DFT results

| Crystal | Symmetry | System | observed | Method | Remark | Formation energy from the elements [eV/atom] |
|---|---|---|---|---|---|---|
| GeHf2O8Zr | Pmm2, orthorhombic | - | - | DFT (r2SCAN) | - | -3.10 |
| Co4Fe2InSi | R-3m, rhombohedral | - | - | PET-OMat-S (machine-learned potential) | - | -0.15 |
| InGaTe2 | P-6m2 | - | - | PBE+D3 | - | -0.35 |
| B2Cl8Mg | P-3m1, trigonal | - | - | PBE+D3(BJ) | - | -1.11 |
| Ca2Mn3O8 | C2/m, monoclinic | - | - | WC | - | -2.47 |
| C2HfZr | P4/mmm, tetragonal | - | - | DFT (r2SCAN) | - | -1.12 |
| Ge2Mn3SiZr3 | P-62m, hexagonal | - | - | DFT (PBE) | - | -0.63 |
| monoclinic ClKO3 | - | - | formation enthalpy = -93.5 kcal/mol (monoclinic, 298 K) | rSCAN | - | -0.83 |
| Tm2Fe17B3 | R-3m | - | - | DFT (PBE) | - | -0.10 |
| IrNiO6Sr3 | R-3c, rhombohedral | - | - | DFT (PBEsol) | - | -1.98 |
| cubic Laves phase Ni2Y | - | - | - | PET-OMat-S (machine-learned potential) | - | -0.43 |
| trimolybdenum phosphide | I-42m, tetragonal | - | - | DFT (PBEsol) | - | -0.42 |
| MgCd2ZnS4 | P3m1 | P3m1 order with 20% unlike pairs | - | DFT (PBE) | doubtful: it includes the strain energy of another functional's geometry | -0.84 |
| cubic PbTiO3 | Pm-3m | started as Pmmm | PbTiO3 (macedonite, P4mm): formation enthalpy = -1198.7 kJ/mol (298.15 K) | MS2 | doubtful: it includes the strain energy of another functional's geometry | -2.45 |
| Al5As2PSb2 | Imm2, orthorhombic | - | - | DFT (PBEsol) | doubtful: it includes the strain energy of another functional's geometry | -0.30 |
| N2TaW | P3m1, trigonal | - | - | DFT (PBE) | doubtful: it includes the strain energy of another functional's geometry | -0.34 |